1. BN (boron nitride) in F4̄3m, #216, recoiling B atom, bonded to 4 N, 184-atom cell at 0 K, kicked about 3° off [111], 3° from pointing at a bonded neighbour, on a line that passes 0.1 Å from the N atom 1.6 Å ahead: r2SCAN molecular dynamics (remark: not checked against measurements; from the kinematics of one head-on collision with a free atom) lowest Xe ion impact energy that can deliver the threshold recoil for any residual damage 133 eV, threshold electron energy for any lasting knock-on damage 159 keV
2. beta-silicon nitride, (P_Si–V_N) defect complex, on the N site with 3 Si neighbours at a mean 1.74 Å, net spin 0 μB at charge -2 and 1 μB at charge -3: HSE06 (remark: it has rearranged away from the named sites) generalized coordinate change ΔQ, charge states -2/-3 3.95 amu^½ Å, maximum atomic displacement between charge states -2 and -3 0.50 Å
3. adlayer of EtCp on Al-terminated Ni2Al3(10-11), 1.21 nm² cell: rev-vdW-DF2 surface work function at 0.8 adsorbates/nm² 3.69 eV, average Bader charge per adsorbate at a coverage of 0.8 nm⁻² -1.93 e, surface work function at 1.7 adsorbates/nm² 3.59 eV, average Bader charge per adsorbate at a coverage of 1.7 nm⁻² -1.91 e, surface work function at 2.5 adsorbates/nm² 3.44 eV, average Bader charge per adsorbate at a coverage of 2.5 nm⁻² -1.60 e
4. (110)-oriented molybdenum with 14.3 × 10¹⁴ nitrogen atoms/cm² added to its bare surface, recoil ejection of N from the surface, kick along the outward normal to the N atom, which has 2 N-Mo bonds to the surface and is outermost, 0.84 nm² cell at 0 K: PBEsol on r2SCAN geometries (remark: the same calculation in r2SCAN missed its lab check on differences between elements' cohesive energies) ΔE for removal of neutral N to infinity (all atoms frozen) 7.61 eV
5. SiHCl₃ adsorbed on Si-terminated CoSi₂(111) precovered with 4.0 (Cp) per nm², 1.49 nm² cell: RPBE//rev-vdW-DF2 (remark: the same calculation in rev-vdW-DF2 missed its lab check on clean surfaces; the layer has a lower arrangement that the search missed; the clean surface's cell may differ in width) change in adsorbate binding energy from the clean surface (positive = weakened, negative = strengthened) 0.04 eV
6. amorphous indium gallium zinc oxide with an atomic ratio of In:Ga:Zn = 2:3:1, O atom (bonded to 1 In and 2 Ga; to 2 In and 2 Ga without the defect; 3.48 Å from the defect) at interstitial H (charge -1; as a hydroxyl; nearest metals Zn at 2.3 Å, Zn at 2.4 Å, Ga at 2.5 Å, Ga at 2.6 Å and Zn at 2.7 Å): LAK on r2SCAN geometries (remark: such values missed their lab check; a learned potential made the glass; metals trap two of the electrons, and in HSE06 such forms are almost never as stable as charge +1) oxygen-17 quadrupolar coupling C_Q 4.25 MHz
7. (101) surface of α-cristobalite SiO₂ with 4.9 Q³ silanols/nm², band of the symmetric Ru-C stretch of CH bonded to two C and Ru (mixed with the skeletal bend at Ru bonded to seven C and O; one mode per cell) at the reacting site after the step O-H* + RuCpEt(CO)2 → O-Ru(C5H5)(CO)2* + C2H6, 1.6 nm² cell: r2SCAN+rVV10 (remark: the product may have lower forms; less sure, as it couples to atoms that were held) share of the assigned vibration in the band 62 %
8. gaseous SiH3Et, name: ethylsilane: binary-encounter-Bethe (BEB) theory on Hartree-Fock orbitals with an ωB97M-V threshold (remark: this method missed its lab check) peak electron-impact TICS 9.83 Å²
9. layered hexagonal (held flat) Al0.75Sc0.25N with Zn on 8.33% of the cation sites and Hf on 8.33% of the cation sites, stress-free, one quasi-random Al28Sc12Hf4Zn4N48 cell: HSE06 on r2SCAN+rVV10 geometries (remark: not checked against measurements) energy referenced to the wurtzite polymorph 74.0 meV per formula unit
10. an N vacancy near the interface of Al2O3 on Al0.25Ga0.75N(0001), 1.5 Å into the Al0.25Ga0.75N from interface 1, the Ga face, (0001), of Al0.25Ga0.75N against Al2O3: HISS (remark: one site in one model; shallow levels aren't counted; the defect moves or rebonds away from this site; a lower state of another sort isn't counted) stable defect charge at E_F − E_V = 0, with E_V that of Al₀.₂₅Ga₀.₇₅N 3 e, lowest-energy charge state with the Fermi level at the Al₀.₂₅Ga₀.₇₅N CBM -1 e
11. the aqueous cleavage of the In-Sb bond of InCl2(H2O)-SbH2 (a cluster model of InSb) by acid hydrolysis with H3O⁺, 3 further explicit waters, etchant at 1 mol/L, hydrolysis: r2SCAN-D4/SMD//B3LYP-D4 (remark: this method missed its lab check; the change with temperature is unreliable; the metal has fewer neighbors than in many solids, so may react far more easily than its film; the metal may hold too few waters; ωB97M-V's barriers on metals are below measured ones) log10 of the Eyring rate constant per bond (s⁻¹) at 80 °C and 1 M etchant -3.1, log10 of the Eyring rate constant per bond (s⁻¹) at 160 °C and 1 M etchant -2.0
12. reaction Ni(dmap)2* → Ni(dmap)* + dmap* on Ni/Si-terminated NiSi(111) precovered with 3.9 I per nm², 1.54 nm² cell, dmap: 1-dimethylamino-2-propoxide: rev-vdW-DF2 (remark: this method missed its lab check on clean surfaces' barriers; any barrier to entering the layer is left out) transition-state energy relative to the gas-phase reactant -3.43 eV
13. hydroxylated α-Al2O3(0001), with 15.3 bridging OH per nm², band of the O-H stretch of OH bonded to two Al (the higher in wavenumber of 2 such; 3 modes per cell) at the reacting site before the step Ru(chd)(CO)3 → Ru(chd)(CO)2* + CO (chd = 1,3-cyclohexadiene), 1.4 nm² cell: PBEsol (remark: not checked against measurements) integrated IR absorption intensity per cell, polarised along the surface normal 34 km/mol
14. H_i near the interface of In₀.₅Ga₀.₅As grown pseudomorphically on InP(001), 3.4 Å into the InP from interface 1, bonded to 1 P at charge +1, bonded to 1 In at charge -1: TASK (remark: one site in one model; shallow levels aren't counted; its depth differs with its charge) stable defect charge at E_F − E_V = 0, with E_V that of In₀.₅Ga₀.₅As 1 e, lowest-energy charge state with the Fermi level at the In₀.₅Ga₀.₅As CBM -1 e
15. thermal atomic layer deposition of platinum on Pt(111) with platinum acetylacetonate (Pt(acac)2) followed by CH₃CH₂I and then H₂, doses: 10 Pa for 2 s then 100 Pa for 10 s then 100 Pa for 10 s, with 5 s purges, acac: acetylacetonate: a mean-field microkinetic model on optB88-vdW//rev-vdW-DF2 (worse than guessing on published processes) (remark: this model missed its lab check; the model has no sink for the precursor's carbon, so any that stays limits growth; self-limited growth) net growth per cycle (GPC) of Pt at 300 °C 4.6 atoms/nm²
16. gaseous NiH(acac), name: (acetylacetonato)hydridonickel: binary-encounter-Bethe (BEB) theory on G0W0 levels//ωB97X-D3(BJ) (remark: not checked against measurements) total electron ionization cross section at 70 eV 18.3 Å², total electron ionization cross section at 100 eV 18.6 Å², total electron ionization cross section at 200 eV 16.0 Å², total electron ionization cross section at 500 eV 10.1 Å², total electron ionization cross section at 1000 eV 6.34 Å²